{"compound": "PtCuZn3Sn2", "space_group": "P63/mmc", "system": "Bi substituting for Sn, 1 in 12", "method": "DFT-r2SCAN", "substitution energy E_sub [eV]": 0.69}
{"compound": "InGaPSb", "space_group": "I212121", "system": "As substituting for P, 1 in 8", "method": "DFT-PBEsol", "substitution energy E_sub [eV]": 0.07}